an InGa2AlS6(001) slab in C2/c, monoclinic (film thickness 6.2 Å) was studied in r2SCAN+SOC, where its IP equals 6.6 eV.

Within DFT (PBEsol), a Mg2CdZnO4(010) slab in Cm, monoclinic (film thickness 5.0 Å) is found to have an IP of 5.7 eV.

Within TM, a GaAl3P3As(11-20) slab in P3m1, trigonal (film thickness 3.9 Å) is found to have an IP of 5.9 eV.

Within r2SCAN meta-GGA, an ordered GeS0.5Te0.5(010) slab in P21/m, monoclinic (film thickness 10.0 Å) is found to have an IP of 5.0 eV.

a perovskite YRuO3(100) slab (film thickness 5.8 Å) was studied in r2SCAN meta-GGA, where its IP equals 4.4 eV.

The (100) surface of Pb3SnSe4 in I4/mmm (15.2 Å film) was studied in r2SCAN+rVV10, where its IP equals 4.2 eV.

Within vdW-DF2, a Cs2LiCrBr6(10-10) slab in P-3m1, trigonal (film thickness 12.9 Å) is found to have an IP of 5.6 eV.

a Ga4AlN2As3(11-20) slab in R3m, rhombohedral (film thickness 5.5 Å) was studied in HISS, where its IP equals 5.7 eV.

The (001) surface of IrAsTe in P21/c (12.4 Å film) was studied in HSE06 hybrid DFT, where its IP equals 5.1 eV.

Within SOGGA, a rhombohedral neodymium oxyfluoride(11-20) slab in R-3m, rhombohedral (film thickness 3.9 Å) is found to have an IP of 3.1 eV.

Within r2SCAN+D3(BJ)-ATM, an atomically thin sheet of copper(II) sulfate (CuSO4) is found to have an IP of 7.7 eV.

Within HSE06 hybrid DFT, a BeZn2SeTe2(11-20) slab in P3m1, trigonal (film thickness 10.2 Å) is found to have an IP of 5.9 eV.

Within HSEsol, a Mg2NF(110) slab in I41/amd, tetragonal (film thickness 8.9 Å) is found to have an IP of 4.7 eV.

a Sr2Zn3As2O2(100) slab in I4/mmm, tetragonal (film thickness 4.1 Å) was studied in DFT (PBEsol), where its IP equals 3.3 eV.

Within TASK, the (11-20) surface of hafnium(IV) nitride (Hf3N4) in R-3m, rhombohedral (film thickness 8.5 Å) is found to have an IP of 2.8 eV.

Within DFT (PBEsol), the (11-20) surface of ZnInPS in R3m (8.0 Å film) is found to have an IP of 5.6 eV.